Nb5Ta2Hf (#123) | anisotropic Eliashberg theory in r2SCAN | Tc (anisotropic Eliashberg, r2SCAN): 19.2 K
SnZnSe3 (#20) | r2SCAN+rVV10 | bulk modulus B0: 34 GPa
ZnMgO2 (#141) | r2SCAN | average volume per atom: 9.5 Å^3/atom
ZnMgAsBr (#164), temperature: 300 | r2SCAN+rVV10 | max. principal κL (300 K, BTE, r2SCAN): 2.73 W m⁻¹ K⁻¹ | average LTC at 300 K excluding isotope scattering, from r2SCAN Boltzmann transport calculations: 2.03 W m⁻¹ K⁻¹ | τ_4ph⁻¹/τ_tot⁻¹ for heat-carrying modes (r2SCAN-BTE, T = 300 K): 7.5 % | phonon mean free path at 50% cumulative lattice thermal conductivity at 300 K (BTE, r2SCAN): 14.3 nm